[DFT (PBEsol)] LuPd2Cu2 [No. 65]: formation enthalpy = -0.54 eV/atom
[r2SCAN meta-GGA] MoPt2-type CrNi2: formation enthalpy = 0.01 eV/atom
[r2SCAN meta-GGA] Ag3Sn2Si3P6 [No. 217]: formation enthalpy = -0.17 eV/atom
[r2SCAN meta-GGA] AcSeS [No. 62]: formation enthalpy = -2.13 eV/atom
[r2SCAN meta-GGA] NdHf3S6 [No. 141]: formation enthalpy = -1.84 eV/atom
[r2SCAN meta-GGA] NaCuSi6As6 [P2/m]: formation enthalpy = -0.13 eV/atom
[HSE06 hybrid DFT] CaAl2TiN4 [Pc]: formation enthalpy = -1.37 eV/atom
[r²SCAN+U] BaCr2VO6 [No. 12]: formation enthalpy = -2.61 eV/atom
[r²SCAN+rVV10] TlBi [P21/m]: formation enthalpy = 0.01 eV/atom
[r2SCAN meta-GGA] ordered Sc0.25Ga0.75N [No. 8]: formation enthalpy = -0.89 eV/atom
[r²SCAN+rVV10] Mg2PtAg [No. 225]: formation enthalpy = -0.56 eV/atom
[r2SCAN meta-GGA] BiCuTe2 [R3m]: formation enthalpy = -0.15 eV/atom [measured: BiCuTe2 (phase not stated): formation enthalpy -61.3 kJ/mol (298 K, EMF)]
[r2SCAN meta-GGA] ordered Sn0.5Ge0.5Se [No. 160]: formation enthalpy = -0.28 eV/atom
[r2SCAN meta-GGA] Ca4TlPb3 [No. 123]: formation enthalpy = -0.62 eV/atom
[r²SCAN+rVV10] Y2RhIrTe2 [No. 122]: formation enthalpy = -1.12 eV/atom
[r2SCAN meta-GGA] Sn2As5 [No. 2]: formation enthalpy = 0.00 eV/atom
[DFT (PBEsol)] Sc3C4 [No. 87]: formation enthalpy = -0.44 eV/atom
[r²SCAN+U] Cu2Ta3NbO11 [No. 9]: formation enthalpy = -2.67 eV/atom
[r2SCAN meta-GGA] Ba2Zn5O7 [Cmc21]: formation enthalpy = -1.92 eV/atom
[r2SCAN meta-GGA] Ba4YBi2NbO12 [P2/m]: formation enthalpy = -2.68 eV/atom
[r²SCAN0] K2Hf3O6(O2) [No. 11]: formation enthalpy = -3.02 eV/atom
[r²SCAN+rVV10] HgIn2S4 [Fd-3m]: formation enthalpy = -0.65 eV/atom
[r2SCAN meta-GGA] Y3CoO [Pnma]: formation enthalpy = -1.31 eV/atom
[r2SCAN meta-GGA] Ca2NiPdO6 [No. 12]: formation enthalpy = -1.75 eV/atom
[r²SCAN+U] TaV3O10 [No. 1]: formation enthalpy = -2.48 eV/atom
[r2SCAN meta-GGA] Tm3O4F [No. 166]: formation enthalpy = -4.07 eV/atom
[r²SCAN+rVV10] AsP [No. 160]: formation enthalpy = 0.10 eV/atom
[r²SCAN+rVV10] B4 MgSe: formation enthalpy = -1.45 eV/atom [measured: MgSe (phase not stated): formation enthalpy -272.9 kJ/mol]
[r2SCAN meta-GGA] Lu2BeO4 [Pnma]: formation enthalpy = -3.57 eV/atom
[r²SCAN+rVV10] wurtzite-kesterite Ag2ZnSiS4: formation enthalpy = -0.61 eV/atom
[r²SCAN+U+rVV10] V2B2N2(BF4)F3 [No. 188]: formation enthalpy = -2.53 eV/atom
[revTPSS] Mg6Zn3Ga [P63mc]: formation enthalpy = -0.08 eV/atom